Calculated properties

monoclinic Ru6Pt in C2/m, neutral interstitial carbon, 35-atom cell, Ru-rich
functional: DFT-PBEsol
formation energy E_f: 0.31 eV

ReOF2, neutral rhenium-site vacancy in a sheet, 32-atom cell, from the pure elements
functional: DFT-HSE06
remark: doubtful: it includes the strain energy of another functional's geometry
formation energy E_f: 2.48 eV

tetragonal Y2TiNbSi2 in P-4m2, neutral titanium-on-niobium antisite defect, 24-atom cell, from the pure elements
functional: mBEEF
remark: doubtful: it includes the strain energy of another functional's geometry
formation energy E_f: -0.18 eV

tetragonal Hg4SSeTe2 in I-42m, neutral mercury-site vacancy, 32-atom cell, from the pure elements
functional: DFT-HSE06
remark: doubtful: it includes the strain energy of another functional's geometry
formation energy E_f: 2.33 eV

rhombohedral Al7P2As3Sb2 in R3m, neutral phosphorus-on-antimony antisite defect (site 2 of 2), 56-atom cell, from the pure elements
functional: DFT-r2SCAN
formation energy E_f: -1.18 eV

TiMo3Se8 in P-6m2, neutral H interstitial, 36-atom cell, from the pure elements
functional: DFT (LDA)
remark: doubtful: it includes the strain energy of another functional's geometry
formation energy E_f: -0.55 eV

tetragonal K2TiWN4 in I-4, neutral titanium-on-potassium antisite defect (site 1 of 2), 40-atom cell, from the pure elements
functional: PET-OMat-S (machine-learned potential)
formation energy E_f: 3.01 eV

In2Ga2PSb3 in P3m1, neutral P-on-In antisite (next to 4 Sb), 32-atom cell, from the pure elements
functional: DFT-PBEsol
formation energy E_f: 1.26 eV

monoclinic SrPtIn4 in P21/m, neutral interstitial oxygen, 24-atom cell, from the pure elements
functional: DFT-r2SCAN
remark: doubtful: it includes the strain energy of another functional's geometry
formation energy E_f: -2.76 eV

tetragonal BaMg2AgGe in I4mm, neutral germanium-on-silver antisite defect, 25-atom cell, from the pure elements
functional: DFT-HSE06
remark: doubtful: it includes the strain energy of another functional's geometry
formation energy E_f: -0.77 eV

monoclinic Sn5Ge9 in Cm, neutral germanium-on-tin antisite defect (site 5 of 5), 42-atom cell, Ge-rich
functional: DFT-r2SCAN
formation energy E_f: 0.12 eV

tetragonal ordered In4.5Ga0.5Sn in P4/mmm, neutral tin-site vacancy, 24-atom cell, from the pure elements
functional: vdW-DF-cx
remark: doubtful: it includes the strain energy of another functional's geometry
formation energy E_f: 0.45 eV

orthorhombic Sc6InGa5 in Immm, neutral scandium-on-gallium antisite defect (site 1 of 3), 24-atom cell, from the pure elements
functional: DFT-r2SCAN
formation energy E_f: 0.82 eV

La2Cu3Ge in Fmmm, neutral La vacancy (next to 8 Cu and 4 Ge), 36-atom cell, from the pure elements
functional: r2SCAN+D3(BJ)
formation energy E_f: 4.00 eV

rhombohedral ordered ZnS0.5Te0.5 in R3m, neutral tellurium-site vacancy (site 2 of 2), 32-atom cell, from the pure elements
functional: SCAN+rVV10
remark: doubtful: it includes the strain energy of another functional's geometry
formation energy E_f: 3.09 eV

tetragonal InGaAl2P4 in I-4, neutral indium self-interstitial, 32-atom cell, from the pure elements
functional: r2SCAN+D3(BJ)
formation energy E_f: 5.22 eV

ScAgTe2 in R3m, neutral Te vacancy (4-fold site), 28-atom cell, from the pure elements
functional: r2SCAN+rVV10
formation energy E_f: 2.66 eV

trigonal Zr6CoAs2 in P31m, neutral arsenic-site vacancy, 27-atom cell, from the pure elements
functional: DFT-PBEsol
formation energy E_f: 4.73 eV

monoclinic YFe2O4 in C2/m, neutral oxygen-site vacancy (next to 1 Fe), 28-atom cell, from the pure elements
functional: r2SCAN+rVV10
remark: doubtful: it includes the strain energy of another functional's geometry
formation energy E_f: 4.24 eV

monoclinic In2Al3P2As3 in Cm, neutral phosphorus-site vacancy (next to 2 Al and 2 In), 30-atom cell, from the pure elements
functional: DFT-HSE06
remark: doubtful: it includes the strain energy of another functional's geometry
formation energy E_f: 3.74 eV

monoclinic Hg7Se2Te5 in Cm, neutral selenium-site vacancy (site 1 of 2), 42-atom cell, from the pure elements
functional: DFT-PBEsol
formation energy E_f: 1.47 eV

tetragonal LaCu2GeSi in I4mm, neutral silicon-site vacancy, 25-atom cell, from the pure elements
functional: DFT-PBEsol
formation energy E_f: 2.56 eV

monoclinic calcium metastannate in P21/c, neutral calcium-site vacancy, 40-atom cell, from the pure elements
functional: DFT (LDA)
remark: doubtful: it includes the strain energy of another functional's geometry
formation energy E_f: 10.29 eV

rhombohedral BaSrPdAl in R3m, neutral aluminum-on-palladium antisite defect, 28-atom cell, from the pure elements
functional: optB88-vdW
remark: doubtful: it includes the strain energy of another functional's geometry
formation energy E_f: 1.07 eV